Br2GdO4Re in I-4m2 by r2SCAN => theoretical band-gap energy 2.73 eV
LuMn4Sc3Si4 in Pm by r2SCAN => theoretical band-gap energy 0.00 eV
CuLuTe2 in P3m1 by r2SCAN+rVV10 => theoretical band-gap energy 0.82 eV
Br2FNd in P6_3/mmc by GW (G0W0 from r2SCAN) (remark: 4f levels left out) => theoretical band-gap energy 6.36 eV
Al2Gd6MgZn in Cmm2 by PBE => theoretical band-gap energy 0.00 eV
calcium ferrate(IV) (CaFeO3) in P2_1/c by HSE06 => theoretical band-gap energy 0.93 eV
LiCl·H2O in Cmcm by DD-r2SCANH => theoretical band-gap energy 9.19 eV
Hg2I2Te in Cc by HSE06 => theoretical band-gap energy 2.31 eV
BeB5Se in C2/m by HSE06 => theoretical band-gap energy 0.00 eV
IrSiS3 in R-3 by HSE06 => theoretical band-gap energy 1.89 eV
CaMnO6Tc2 in R3 by HSE06 => theoretical band-gap energy 2.78 eV
Cl2ILu3O3 in C2/m by HSE06 => theoretical band-gap energy 5.47 eV
EuIn5Mg2 in P4/mmm by PBE => theoretical band-gap energy 0.00 eV
RhSe in P63/mmc by r2SCAN => theoretical band-gap energy 0.00 eV
Li3Ni8O20Si4 in P-1 by r2SCAN+U => theoretical band-gap energy 0.00 eV
BeBr3Cs2H in Pnma by HSE06+D3 => theoretical band-gap energy 6.31 eV